| compound | symmetry | system | functional | remark | result |
|---|---|---|---|---|---|
| Sr<sub>2</sub>MgV<sub>2</sub>O<sub>8</sub> | R-3m | - | HSE | - | volume 13 Å³/atom |
| TaNb15 | Cmmm | neutral Nb vacancy (site 3 of 7), 32-atom cell, Nb-rich | HSE | doubtful: it includes the strain energy of another functional's geometry | defect formation energy 3.1 eV |
| ordered GeS<sub>0.25</sub>Se<sub>0.75</sub> | Pm | neutral vacancy on the sulfur sublattice (V<sub>S</sub>) (site 1 of 2), vs. pure elements, 32 atoms/cell | rVV10 | - | defect formation energy 2.5 eV |
| BeZnTe<sub>2</sub> | P-4m2 | neutral interstitial argon (Ar<sub>i</sub>), supercell size: 32 atoms | HSE | - | largest shift of a host atom 0.197 Å |
| indium titanate | Cmcm | neutral vacancy on the titanium sublattice (V<sub>Ti</sub>), supercell size: 32 atoms | r2SCAN+D3(BJ)-ATM | - | net spin moment of the cell 2 μB; largest spin moment on one atom 0.619 μB |
| Ba<sub>2</sub>Ta<sub>2</sub>O<sub>7</sub> | Cmcm | potassium atom occupying a barium lattice site (K<sub>Ba</sub>) (12-fold site), 1 in every 8 substituted | r²SCAN | - | net spin moment of the cell 0.968 μB; largest spin moment on one atom 0.063 μB |
| Nb<sub>5</sub>V<sub>2</sub>CN<sub>6</sub> | P3m1 | - | HSE | - | density of states within about 0.4 eV of the Fermi level 0.201 states/eV per atom |
| NiAs-type AlAs | P63/mmc | Bi substituting for Al, 4.17% Bi | v2-sregTM | - | density of states within about 0.4 eV of the Fermi level 0.205 states/eV per atom |
| tin sesquiselenide | Cc | neutral vacancy on the selenium sublattice (V<sub>Se</sub>) (site 2 of 3), supercell size: 30 atoms | M05-2X | - | theoretical widest gap near the Fermi level 3.451 eV; theoretical gap between filled and empty levels 3.451 eV |
| Ca2PtNiN | P4/mmm | v_Ca (q = 0) center, relative to the pure elements, supercell of 30 atoms | r2SCAN+rVV10 | - | defect formation energy 4.2 eV |
| Y5Si3 | P63/mcm | Ir substituting for Si, 1 in 12 | HSE | - | substitution energy 0.5 eV |
| ordered Sr<sub>0.75</sub>Ca<sub>0.25</sub>Ag<sub>2</sub> | C2 | - | GGA-PBEsol | - | volume 24 Å³/atom |
| Co<sub>4</sub>Cu(0001) surface | R-3m | film thickness 10.1 Å | DFT-LDA | - | net moment 1.3 μB/atom |
| CaIn2Ir4Sn4 | - | (001) film, about 14 Å thick (on the ordered crystal's own axes), with Ga for the outermost Sn | r²SCAN | - | work function 4.5 eV |
| cadmium diarsenide(001) surface | P2<sub>1</sub>/c | film thickness 12.3 Å | r²SCAN | - | electron affinity 4.8 eV |
| In<sub>3</sub>Ga<sub>3</sub>PSb<sub>5</sub> | Cm | - | HSE | - | lattice constant a 14.58 Å; lattice constant b 4.407 Å; lattice constant c 12.47 Å; β of the conventional cell 115.1 ° |
| Mg<sub>2</sub>Pb<sub>3</sub>GeSn<sub>2</sub>Se<sub>8</sub> | C2/m | - | GW (G0W0 from r2SCAN) | - | theoretical band gap 0.7 eV |
| Li<sub>4</sub>Si<sub>2</sub>Se<sub>3</sub>S<sub>3</sub> | P1 | - | GGA-PBEsol | - | bulk modulus 35 GPa |
| TiMoCN | P-3m1 | neutral titanium on the molybdenum site (Ti<sub>Mo</sub>), supercell size: 32 atoms | r²SCAN | - | density of states within about 0.4 eV of the Fermi level 0.474 states/eV per atom |
| MoFePtNi(100) surface | I-4m2 | film thickness 7.2 Å | AM05 | - | net moment 0.5 μB/atom |
| Be<sub>6</sub>CdHgS<sub>8</sub> | F-43m | - | r²SCAN | - | hole mass (harmonic mean over directions) 0.523 m_e; energy of mixing from Be3HgS4 and Be3CdS4 in the P-43m structure -0.029 meV/atom |
| Fe8Si7Ge | R3 | - | r²SCAN | doubtful | mean electron mass 3.36 m_e |
| dimanganese boride(010) surface | Fddd | film thickness 3.5 Å | r2SCAN+rVV10 | doubtful: it includes the strain energy of another functional's geometry | surface energy 2.5 J/m2 |
| Ga3SiCN3 | Pm | - | r²SCAN | - | mean distance from N to its 4 nearest neighbours 1.932 Å |
| YIrSi<sub>3</sub>(100) surface | I4mm | film thickness 8.3 Å | HSE12s | - | density of states within about 0.2 eV of the Fermi level 0.332 states/eV per atom |
| Mg<sub>6</sub>InBi<sub>5</sub> | P-1 | - | PET-MAD-S 1.6 (machine-learned potential) | - | energy of formation -0.1 eV/atom |
| BaPt<sub>2</sub>Zn<sub>2</sub>(100) surface | I4/mmm | film thickness 6.5 Å | r2SCAN+SOC | - | surface energy 1.0 J/m2 |
| LaPdSn<sub>2</sub>(100) surface | Cmcm | film thickness 11.2 Å | r²SCAN | - | mean distance to the nearest neighbour 2.803 Å; distance between the film's outermost nuclei 9.573 Å; shortest distance between two atoms 2.580 Å |
| FeCoPt6 | Fm-3m | - | MACE-MPA-0 (machine-learned potential) | - | bulk modulus 249 GPa |
| Pd<sub>5</sub>In<sub>2</sub>Ge | Pbam | zinc atom occupying an indium lattice site (Zn<sub>In</sub>), 1 in every 8 substituted | r²SCAN | - | substitution energy 0.1 eV |
| In<sub>2</sub>Al<sub>3</sub>P<sub>4</sub>Sb | Cm | - | GGA-PBEsol | - | theoretical widest gap near the Fermi level 1.056 eV; theoretical gap between filled and empty levels 1.056 eV |
| Ba<sub>2</sub>MnO<sub>3</sub> | C2/c | fluorine atom occupying an oxygen lattice site (F<sub>O</sub>) (site 2 of 4), 1 in every 12 substituted | HSE | not the ground state | lattice constant a 5.816 Å; lattice constant b 11.77 Å; lattice constant c 12.73 Å; mean distance from the doped site to its nearest neighbour 2.566 Å; change in volume per atom 0.704 % |